First-principles data

Within r2SCAN, the samarium gold arsenide SmAuAs2 (space group Pnma) is found to have a worst-axis ρ0λ of 247 ×10⁻¹⁶ Ω m². intermetallic Ag3Ga (space group Pmmn) was studied in r2SCAN, where its worst-axis ρ0λ equals 11.0 ×10⁻¹⁶ Ω m². Within r2SCAN, the magnesium iridium boride Mg2IrB6 (space group Pbam) is found to have a worst-axis ρ0λ of 199 ×10⁻¹⁶ Ω m². Within r2SCAN, intermetallic ScNbCoRu (space group P4mm) is found to have a worst-axis ρ0λ of 18.3 ×10⁻¹⁶ Ω m² and a transport spin polarisation of 32 %. intermetallic Ca4ZnIn (space group C2/c) was studied in r2SCAN, where its worst-axis ρ0λ equals 86.1 ×10⁻¹⁶ Ω m². intermetallic Sc8RuBi2 (space group Immm) was studied in r2SCAN, where its worst-axis ρ0λ equals 50.1 ×10⁻¹⁶ Ω m². intermetallic Mg4Ag3Bi (space group R-3m) was studied in r2SCAN, where its worst-axis ρ0λ equals 15.3 ×10⁻¹⁶ Ω m². intermetallic AuInGa4 (space group C2/m) was studied in r2SCAN, where its worst-axis ρ0λ equals 15.7 ×10⁻¹⁶ Ω m². intermetallic Hf2CuAg3 (space group P4mm) was studied in r2SCAN, where its worst-axis ρ0λ equals 32.3 ×10⁻¹⁶ Ω m² and its transport spin polarisation equals -4 %. Within r2SCAN, intermetallic Ca2PdZn5 (space group Cmcm) is found to have a worst-axis ρ0λ of 19.9 ×10⁻¹⁶ Ω m². intermetallic V3CrCo12 (space group P4/mmm) was studied in r2SCAN, where its worst-axis ρ0λ equals 16.0 ×10⁻¹⁶ Ω m² and its transport spin polarisation equals -38 %. intermetallic TaPt14Cu (space group P4/mmm) was studied in r2SCAN, where its worst-axis ρ0λ equals 9.95 ×10⁻¹⁶ Ω m². Within r2SCAN, intermetallic Ag8InGa2 (space group C2/m) is found to have a worst-axis ρ0λ of 12.0 ×10⁻¹⁶ Ω m². Ba2SnTaO6 (space group I4/m) was studied in r2SCAN, where its worst-axis ρ0λ equals 30.2 ×10⁻¹⁶ Ω m². intermetallic Sr11Ca (space group P4/mmm) was studied in r2SCAN, where its worst-axis ρ0λ equals 35.4 ×10⁻¹⁶ Ω m² and its transport spin polarisation equals 13 %. Within r2SCAN, the zirconium palladium germanide ZrPd5Ge (space group P4/mmm) is found to have a worst-axis ρ0λ of 40.8 ×10⁻¹⁶ Ω m².